Computed values

Q: What does optB88-vdW//r²SCAN+rVV10 give for the reaction [CH3O3S]* + Ru(EtCp)2 → EtCp* + [CH3O3S]Ru(EtCp)* (Ru(EtCp)2 = bis(ethylcyclopentadienyl)ruthenium) at a full inhibitor layer of methanesulfonic acid (bound by MeSO3H → CH3SO3* + ½ H2; 5.7 per nm²) on bare Ru(0001) (1.57 nm² cell) (remark: not checked against measurements; a surface atom is drawn up, over an unknown barrier; an inhibitor lifts off the surface, over an unknown barrier; from a constrained structure, not a true saddle; includes a rearrangement of the surface; its electronic state is in doubt)?
A: The E_TS relative to the separated reactants is 6.19 eV and the reaction barrier from the adsorbed state is 7.17 eV.

Task: estimate the optB88-vdW//r²SCAN+rVV10 result for the reaction O-H* + MoCl5 → O-MoCl4* + HCl at a full inhibitor layer of (dimethylamino)trimethylsilane (bound by SiMe3(NMe2) + H* → SiC3H9* + C2H7N; 2.7 per nm²), less one molecule per cell, on a-Al2O3 (7.2 OH/nm²) (1.11 nm² of surface per supercell) (remark: not checked against measurements; one patch of a glass that a learned potential made; the slab has a lower form).
Answer: E_TS relative to the separated reactants -1.51 eV, reaction barrier from the adsorbed state 0.04 eV, transition-state destabilization by the inhibitor (positive if raised), inhibited minus uninhibited surface at their respective best sites -0.29 eV, reaction energy with the products still adsorbed, referenced to the separated reactants -2.08 eV and reaction energy from the separated reactants to the separated products -1.55 eV

Task: estimate the optB88-vdW//r²SCAN+rVV10 result for the reaction HfCp(NMe2)3 → C11H22HfN3* + H* (by C-H scission; HfCp(NMe2)3 = (cyclopentadienyl)tris(dimethylamido)hafnium) at a full inhibitor layer of thiophene (bound by thiophene → C4H4S*; 2.7 per nm²), less one molecule per cell, on clean W(110) surface (1.48 nm² of surface per supercell) (remark: not checked against measurements; from a constrained structure, not a true saddle; its electronic state is in doubt; the true top may be higher).
Answer: E_TS relative to the separated reactants -0.98 eV, reaction barrier from the adsorbed state 0.16 eV and transition-state destabilization by the inhibitor (positive if raised), inhibited minus uninhibited surface at their respective best sites 1.54 eV

Task: estimate the PBE0-D3(BJ) on r²SCAN+rVV10 geometries result for the reaction Si-H + HBr → Si-Br + H2 of one molecule with one Si-H bond in hydrogenated amorphous silicon carbonitride (SiCN:H) with 39% H (modelled as Si36N22C28H54) (at one 1.49 Å bond picked for a low product, with the attacked Si bonded to 1 H and 3 N, and the leaving H to 1 Si) (remark: barely checked against measurements; the glass is a bond-switching model; other bonds change too; probably about 0.2 eV too low, to judge by coupled cluster on molecules).
Answer: TS energy (relative to the isolated molecule and bare glass) 0.91 eV and activation energy E_a from the lowest-energy pre-reaction state at the bond 0.75 eV

Task: estimate the optB88-vdW//r²SCAN+rVV10 result for the reaction [C4H7O]* + Mo(CO)6 → [C4H7O]Mo(CO)5* + CO at a full inhibitor layer of butanal (bound by butanal → C4H7O* + ½ H2; 5.9 per nm²) on bare Mo(110) (1.54 nm² cell) (remark: not checked against measurements; from a constrained structure, not a true saddle).
Answer: E_TS relative to the separated reactants 3.36 eV and reaction barrier from the adsorbed state 3.96 eV

Q: What does optB88-vdW//r²SCAN+rVV10 give for the reaction N-H* + Ru(EtCp)2 → N-Ru(EtCp)* + EtCpH (Ru(EtCp)2 = bis(ethylcyclopentadienyl)ruthenium) at a full inhibitor layer of HCOOH (bound by HCOOH + NH2* → CHO2* + NH3; 4.3 per nm²) on a-Si3N4 with 4.3 NH2/nm² and 4.3 NH/nm² (1.16 nm² of surface per supercell) (remark: not checked against measurements; its edge-sharing tetrahedra may be unusually reactive; one patch of a glass that a learned potential made; the slab has a lower form)?
A: The E_TS relative to the separated reactants is 1.42 eV, the reaction barrier from the adsorbed state is 2.73 eV, the transition-state destabilization by the inhibitor (positive if raised), inhibited minus uninhibited surface at their respective best sites is 0.12 eV, the reaction energy with the products still adsorbed, referenced to the separated reactants is 0.41 eV and the reaction energy from the separated reactants to the separated products is 1.87 eV.

Q: What does HSE06-D3(BJ)//r²SCAN+rVV10 give for the reaction O-H* + Hf(MeCp)2Me(OMe) → O-Hf(MeCp)2(OMe)* + CH4 (Hf(MeCp)2Me(OMe) = methoxo(methyl)bis(methylcyclopentadienyl)hafnium) at a full inhibitor layer of (dimethylamino)trimethylsilane (bound by SiMe3(NMe2) + H* → SiC3H9* + C2H7N; 2.5 per nm²) on amorphous HfO2 with 6.7 OH per nm² (1.19 nm² cell) (remark: not checked against measurements; a spectator ligand has slipped on or left its metal; one patch of a glass that a learned potential made)?
A: The E_TS relative to the separated reactants is 1.78 eV, the reaction barrier from the adsorbed state is 2.72 eV and the transition-state destabilization by the inhibitor (positive if raised), inhibited minus uninhibited surface at their respective best sites is 2.45 eV.

Q: What does optB88-vdW//r²SCAN+rVV10 give for the reaction O-H* + HfCl4 → O-HfCl3* + HCl at a full inhibitor layer of butanethiol (bound by BuSH → C4H9S* + H*; 0.7 per nm²) on dried a-SiO2 with strained, exposed Si sites and 1.4 free OH/nm² (1.45 nm² of surface per supercell) (remark: not checked against measurements; one patch of a glass that a learned potential made; the slab has a lower form)?
A: The E_TS relative to the separated reactants is -0.33 eV, the reaction barrier from the adsorbed state is 0.72 eV, the transition-state destabilization by the inhibitor (positive if raised), inhibited minus uninhibited surface at their respective best sites is 0.10 eV, the reaction energy with the products still adsorbed, referenced to the separated reactants is -0.47 eV and the reaction energy from the separated reactants to the separated products is -0.20 eV.

Task: estimate the rev-vdW-DF2//r²SCAN+rVV10 result for the reaction Hf(NEtMe)4 → Hf(NEtMe)3* + NEtMe* (with further changes of bonds; Hf(NEtMe)4 = tetrakis(ethylmethylamido)hafnium) on native cobalt oxide, modelled as wurtzite CoO(0001) with 5.7 bridging OH/nm² (1.40 nm² of surface per supercell) (remark: r2SCAN+rVV10 missed its lab check on barriers; a higher saddle may lie on the way; this method nearly closes the oxide's gap).
Answer: E_TS relative to the separated reactants -1.30 eV

Q: What does r²SCAN on r²SCAN+rVV10 geometries give for the reaction Si-O + HCl → Si-Cl + H-O of one molecule with one Si-O bond in methylated silica glass (SiCOH) with three Si atoms per methyl group (simulation cell Si30C10O55H30) (local geometry of one 1.63 Å bond selected for low product-state energy: target Si linked to 3 O and 1 C, outgoing O to 2 Si with a bridging angle of 151°) (remark: barely checked against measurements; the glass is a bond-switching model; probably about 0.2 eV too low, to judge by coupled cluster on molecules)?
A: The TS energy (relative to the isolated molecule and bare glass) is 1.31 eV and the activation energy E_a from the lowest-energy pre-reaction state at the bond is 1.17 eV.

Task: estimate the rev-vdW-DF2 on r²SCAN+rVV10 geometries result for the reaction Sr-O + H2O → Sr-OH + H-O of one molecule with one Sr-O bond in amorphous SrTiO3 network (single typical site, bond length 2.65 Å, first shell of target Sr: 7 O, of leaving O: 1 Ti and 3 Sr, angles to the bond at O: 101°, 116°, 125°) (remark: barely checked against measurements; a learned potential made the glass; other bonds change too; probably about 0.2 eV too low, to judge by coupled cluster on molecules; the search is unsure in glasses with a metal; a higher saddle may lie on the way).
Answer: TS energy (relative to the isolated molecule and bare glass) 0.30 eV

Q: What does optB88-vdW//r²SCAN+rVV10 give for the reaction EtOH → OEt* + H* (by O-H scission; EtOH = ethanol) on hydroxylated monoclinic ZrO2(-111), with 4.5 bridging OH per nm² (1.33 nm² cell) (remark: r2SCAN+rVV10 missed its lab check on barriers; a lower path may exist)?
A: The E_TS relative to the separated reactants is -0.82 eV.

Q: What does r²SCAN+rVV10 give for the reaction MoO2Cl2 → MoO2Cl* + Cl* at a full inhibitor layer of butyltrihydroxysilane (bound by Si(nBu)(OH)3 → SiC4H11O3* + ½ H2; 5.6 per nm²) on bare TiN(100) (1.78 nm² cell) (remark: not checked against measurements; from a constrained structure, not a true saddle; its electronic state is in doubt)?
A: The E_TS relative to the separated reactants is 5.08 eV, the reaction barrier from the adsorbed state is 5.47 eV and the transition-state destabilization by the inhibitor (positive if raised), inhibited minus uninhibited surface at their respective best sites is 9.03 eV.

Task: estimate the PBE0-D3(BJ) on r²SCAN+rVV10 geometries result for the reaction Si-N + H2O → Si-OH + H-N of one molecule with one Si-N bond in hydrogenated amorphous silicon carbonitride (SiCN:H) with 21% H (modelled as Si46N32C26H28) (mean over 3 typical bonds) (remark: barely checked against measurements; the glass is a bond-switching model; this glass's gap and easiest reactions may be those of defects; probably about 0.2 eV too low, to judge by coupled cluster on molecules; many such bonds gave no path; at some sites the attacked bond doesn't fully break; at some sites a higher saddle may lie on the way).
Answer: TS energy (relative to the isolated molecule and bare glass) 1.59 eV

Task: estimate the rev-vdW-DF2//r²SCAN+rVV10 result for the reaction Hacac → acac* + H* (by O-H scission; Hacac = acetylacetone (enol)) on amorphous MoO3 with 4.1 OH per nm² (a model of molybdenum's native oxide) (1.46 nm² cell) (remark: r2SCAN+rVV10 missed its lab check on barriers; one patch of a glass that a learned potential made).
Answer: E_TS relative to the separated reactants -0.43 eV

Task: estimate the r²SCAN+rVV10 result for the reaction O-[C4H12NSi]* + Ti(NMe2)4 → O-Ti(NMe2)3* + [C4H12NSi]NMe2* (Ti(NMe2)4 = tetrakis(dimethylamido)titanium) at a full inhibitor layer of bis(dimethylamino)dimethylsilane (bound by SiMe2(NMe2)2 + H* → SiC4H12N* + C2H7N; 2.0 per nm²) on a-TiO2 (4.1 OH/nm²) (1.46 nm² of surface per supercell) (remark: not checked against measurements; from a constrained structure, not a true saddle; one patch of a glass that a learned potential made; the true top may be higher).
Answer: E_TS relative to the separated reactants 0.32 eV and reaction barrier from the adsorbed state 1.20 eV

Task: estimate the PBE0-D3(BJ) on r²SCAN+rVV10 geometries result for the reaction Si-CH3 + HF → Si-F + CH4 of one molecule with one Si-CH3 bond in hydrogenated amorphous silicon carbide (SiC:H) with 42% H (modelled as Si40C44H60) (mean over 3 typical bonds) (remark: barely checked against measurements; the glass is a bond-switching model; probably about 0.2 eV too low, to judge by coupled cluster on molecules).
Answer: TS energy (relative to the isolated molecule and bare glass) 1.78 eV and activation energy E_a from the lowest-energy pre-reaction state at the bond 1.79 eV

Q: What does r²SCAN+rVV10 give for the etch step (*Si)3SiBr + Br(g) → (*Si)2SiBr2 + *Si• (Br• breaking the Si-Si back bond) on Si(111), with one Br on each top Si atom (1.15 nm² cell) (remark: this method missed its lab check on barriers; a higher saddle may lie on the way; a lower path may exist; its electronic state is in doubt; semilocal DFT tends to lower or remove radicals' barriers; the saddle covers only part of the step; without the halogen atom's spin-orbit coupling)?
A: The transition state energy with respect to the separated reactants is 2.21 eV.